Computed values

## Ba₂La₂Sb₂O [I4/mmm]
r²SCAN+rVV10 results
principal component of the electric field gradient at the barium site: 2.69 ×10²¹ V/m²
η_Q(Ba): 0.00
Ba NQCC (absolute value): 15.4 MHz
highest pure quadrupole resonance frequency of barium: 7.68 MHz
principal component of the electric field gradient at the lanthanum site: -16.6 ×10²¹ V/m²
η_Q(La): 0.18

## Rb₂LiPS₄ [P1̄]
r²SCAN+rVV10 results
principal component of the electric field gradient at the lithium site: 0.074 ×10²¹ V/m²
η_Q(Li): 0.53
Li NQCC (absolute value): 0.072 MHz
highest pure quadrupole resonance frequency of lithium: 0.037 MHz
principal component of the electric field gradient at the phosphorus site: 0.89 ×10²¹ V/m²
η_Q(P): 0.92

## YHf₂Co₉ [R3̄m]
r2SCAN results
principal component of the electric field gradient at the yttrium site: 5.48 ×10²¹ V/m²
η_Q(Y): 0.00
principal component of the electric field gradient at the hafnium site: 6.42 ×10²¹ V/m²
η_Q(Hf): 0.00
Hf NQCC (absolute value): 523 MHz
highest pure quadrupole resonance frequency of hafnium: 112 MHz

## Gd₄Po₃S₄ [C2/m]
r²SCAN+rVV10 results
principal component of the electric field gradient at the gadolinium site: 6.84 ×10²¹ V/m²
η_Q(Gd): 0.58
Gd NQCC (absolute value): 210 MHz
highest pure quadrupole resonance frequency of gadolinium: 111 MHz

## orthorhombic barium iodide [Pnma]
r²SCAN+rVV10 results
principal component of the electric field gradient at the barium site: -4.32 ×10²¹ V/m²
η_Q(Ba): 0.79
Ba NQCC (absolute value): 24.7 MHz
highest pure quadrupole resonance frequency of barium: 13.6 MHz

## Pd₃AuBi₆Sb₂ [R3̄]
r²SCAN+rVV10 results
principal component of the electric field gradient at the palladium site: -1.39 ×10²¹ V/m²
η_Q(Pd): 0.43
Pd NQCC (absolute value): 22.1 MHz
highest pure quadrupole resonance frequency of palladium: 6.42 MHz
principal component of the electric field gradient at the bismuth site: -14.6 ×10²¹ V/m²
η_Q(Bi): 0.66

## Li₄FeRuO₆ [C2]
r²SCAN+U results
principal component of the electric field gradient at the iron site: 1.18 ×10²¹ V/m²
η_Q(Fe): 0.30
principal component of the electric field gradient at the ruthenium site: -0.93 ×10²¹ V/m²
η_Q(Ru): 0.24
Ru NQCC (absolute value): 10.4 MHz
highest pure quadrupole resonance frequency of ruthenium: 3.08 MHz

## SrMgSF₂ [P4mm]
r2SCAN results
principal component of the electric field gradient at the fluorine site: 4.43 ×10²¹ V/m²
η_Q(F): 0.04

## Tl₃MnHf₂Se₆ [C2/m]
r²SCAN+rVV10 results
principal component of the electric field gradient at the manganese site: -0.11 ×10²¹ V/m²
η_Q(Mn): 0.42
Mn NQCC (absolute value): 0.869 MHz
highest pure quadrupole resonance frequency of manganese: 0.253 MHz
principal component of the electric field gradient at the hafnium site: -2.81 ×10²¹ V/m²
η_Q(Hf): 0.07

## La₃ZnGa₃Ge₂ [P6̄2m]
r2SCAN results
principal component of the electric field gradient at the lanthanum site: 8.01 ×10²¹ V/m²
η_Q(La): 0.33
La NQCC (absolute value): 39.9 MHz
highest pure quadrupole resonance frequency of lanthanum: 8.46 MHz
principal component of the electric field gradient at the zinc site: -1.99 ×10²¹ V/m²
η_Q(Zn): 0.00

## KLiInI₃ [P2₁/m]
r²SCAN+rVV10 results
principal component of the electric field gradient at the potassium site: 0.72 ×10²¹ V/m²
η_Q(K): 0.35
K NQCC (absolute value): 1.04 MHz
highest pure quadrupole resonance frequency of potassium: 0.532 MHz
principal component of the electric field gradient at the lithium site: -0.034 ×10²¹ V/m²
η_Q(Li): 0.82

## MgNi₅Zn₄ [P4/mmm]
r2SCAN results
principal component of the electric field gradient at the magnesium site: -0.62 ×10²¹ V/m²
η_Q(Mg): 0.00
Mg NQCC (absolute value): 3.00 MHz
highest pure quadrupole resonance frequency of magnesium: 0.901 MHz

## RbTl₄F₁₂ [Im3̄m]
r2SCAN results
principal component of the electric field gradient at the rubidium site: 0.00 ×10²¹ V/m²
principal component of the electric field gradient at the thallium site: -6.40 ×10²¹ V/m²
η_Q(Tl): 0.00
principal component of the electric field gradient at the fluorine site: 17.0 ×10²¹ V/m²
η_Q(F): 0.06

## CaNiO(AsO₄) [P2₁2₁2₁]
r²SCAN+U results
principal component of the electric field gradient at the calcium site: -4.15 ×10²¹ V/m²
η_Q(Ca): 0.36
Ca NQCC (absolute value): 4.10 MHz
highest pure quadrupole resonance frequency of calcium: 0.867 MHz
principal component of the electric field gradient at the nickel site: -2.96 ×10²¹ V/m²
η_Q(Ni): 0.57

## PdIn₆Sn₂ [Amm2]
r2SCAN results
principal component of the electric field gradient at the palladium site: -1.87 ×10²¹ V/m²
η_Q(Pd): 0.94
Pd NQCC (absolute value): 29.8 MHz
highest pure quadrupole resonance frequency of palladium: 7.96 MHz
principal component of the electric field gradient at the tin site: -5.03 ×10²¹ V/m²
η_Q(Sn): 0.70

## Tl₂SrPaBr₈ [P2/m]
r²SCAN+rVV10 results
principal component of the electric field gradient at the thallium site: 16.3 ×10²¹ V/m²
η_Q(Tl): 0.04
principal component of the electric field gradient at the strontium site: -6.19 ×10²¹ V/m²
η_Q(Sr): 0.73
Sr NQCC (absolute value): 45.6 MHz
highest pure quadrupole resonance frequency of strontium: 7.26 MHz

## Pd₇SnAs₂Te₂ [I4/mmm]
r2SCAN results
principal component of the electric field gradient at the tellurium site: -13.7 ×10²¹ V/m²
η_Q(Te): 0.00

## BaLa2Cu6 [P6/mmm]
r2SCAN results
principal component of the electric field gradient at the barium site: 4.42 ×10²¹ V/m²
η_Q(Ba): 0.00
Ba NQCC (absolute value): 25.2 MHz
highest pure quadrupole resonance frequency of barium: 12.6 MHz
principal component of the electric field gradient at the lanthanum site: -4.50 ×10²¹ V/m²
η_Q(La): 0.00

## Cu₂GaS₃ [Imm2]
r2SCAN results
principal component of the electric field gradient at the copper site: -1.48 ×10²¹ V/m²
η_Q(Cu): 0.42
Cu NQCC (absolute value): 7.88 MHz
highest pure quadrupole resonance frequency of copper: 4.06 MHz
principal component of the electric field gradient at the gallium site: -2.61 ×10²¹ V/m²
η_Q(Ga): 0.66

## Cu₃B₆O₁₂·H₂O [Fdd2]
r²SCAN+U results
principal component of the electric field gradient at the hydrogen site: 4.40 ×10²¹ V/m²
η_Q(H): 0.09
H NQCC (absolute value): 0.304 MHz
highest pure quadrupole resonance frequency of hydrogen: 0.235 MHz

## SrCo2(AsO4)2 [P-1]
r²SCAN+U results
principal component of the electric field gradient at the strontium site: -7.27 ×10²¹ V/m²
η_Q(Sr): 0.97
Sr NQCC (absolute value): 53.6 MHz
highest pure quadrupole resonance frequency of strontium: 8.22 MHz

## HfPd₈ [I4/mmm]
r2SCAN results
principal component of the electric field gradient at the hafnium site: -0.86 ×10²¹ V/m²
η_Q(Hf): 0.00
Hf NQCC (absolute value): 70.1 MHz
highest pure quadrupole resonance frequency of hafnium: 15.0 MHz

## double perovskite Sr₂InTaO₆
r2SCAN results
principal component of the electric field gradient at the strontium site: -4.33 ×10²¹ V/m²
η_Q(Sr): 0.61
Sr NQCC (absolute value): 31.9 MHz
highest pure quadrupole resonance frequency of strontium: 5.15 MHz
principal component of the electric field gradient at the indium site: 0.90 ×10²¹ V/m²
η_Q(In): 0.30

## NaMgNpCl₆ [P3̄1c]
r²SCAN+U results
principal component of the electric field gradient at the sodium site: 0.025 ×10²¹ V/m²
η_Q(Na): 0.00
Na NQCC (absolute value): 0.062 MHz
highest pure quadrupole resonance frequency of sodium: 0.031 MHz
principal component of the electric field gradient at the magnesium site: 0.041 ×10²¹ V/m²
η_Q(Mg): 0.00

## SrCuAl [C2/m]
r2SCAN results
principal component of the electric field gradient at the strontium site: -3.06 ×10²¹ V/m²
η_Q(Sr): 0.02
Sr NQCC (absolute value): 22.5 MHz
highest pure quadrupole resonance frequency of strontium: 3.76 MHz
principal component of the electric field gradient at the copper site: 5.90 ×10²¹ V/m²
η_Q(Cu): 0.74

## MnFe2Sb2(PO4)6 [R-3]
r²SCAN+U results
principal component of the electric field gradient at the manganese site: -4.78 ×10²¹ V/m²
η_Q(Mn): 0.00
Mn NQCC (absolute value): 38.1 MHz
highest pure quadrupole resonance frequency of manganese: 11.4 MHz
principal component of the electric field gradient at the iron site: -0.27 ×10²¹ V/m²
η_Q(Fe): 0.00

## LaRh₂Zn₂B [P4/mmm]
r2SCAN results
principal component of the electric field gradient at the lanthanum site: -15.4 ×10²¹ V/m²
η_Q(La): 0.00
La NQCC (absolute value): 76.7 MHz
highest pure quadrupole resonance frequency of lanthanum: 16.4 MHz
principal component of the electric field gradient at the rhodium site: 3.76 ×10²¹ V/m²
η_Q(Rh): 0.57

## BaGa2SiSe6 [P1]
r²SCAN+rVV10 results
principal component of the electric field gradient at the barium site: -1.62 ×10²¹ V/m²
η_Q(Ba): 0.99
Ba NQCC (absolute value): 9.25 MHz
highest pure quadrupole resonance frequency of barium: 5.33 MHz
principal component of the electric field gradient at the silicon site: 0.41 ×10²¹ V/m²
η_Q(Si): 0.26

## Sr₂InGaSe₅ [Cmc2₁]
r²SCAN+rVV10 results
principal component of the electric field gradient at the indium site: 3.00 ×10²¹ V/m²
η_Q(In): 0.02
In NQCC (absolute value): 56.1 MHz
highest pure quadrupole resonance frequency of indium: 9.34 MHz
principal component of the electric field gradient at the gallium site: -3.34 ×10²¹ V/m²
η_Q(Ga): 0.75

## FeRh5 [C2/m]
r2SCAN results
principal component of the electric field gradient at the iron site: -1.16 ×10²¹ V/m²
η_Q(Fe): 0.17

## NiCu2Ga8 [C2/m]
r2SCAN results
principal component of the electric field gradient at the nickel site: -1.51 ×10²¹ V/m²
η_Q(Ni): 0.99
Ni NQCC (absolute value): 5.93 MHz
highest pure quadrupole resonance frequency of nickel: 3.42 MHz
principal component of the electric field gradient at the copper site: 0.98 ×10²¹ V/m²
η_Q(Cu): 0.95

## HgCdS₂ [R3̄m]
r²SCAN+rVV10 results
principal component of the electric field gradient at the cadmium site: 2.35 ×10²¹ V/m²
η_Q(Cd): 0.00
principal component of the electric field gradient at the sulfur site: 13.5 ×10²¹ V/m²
η_Q(S): 0.00
S NQCC (absolute value): 22.6 MHz
highest pure quadrupole resonance frequency of sulfur: 11.3 MHz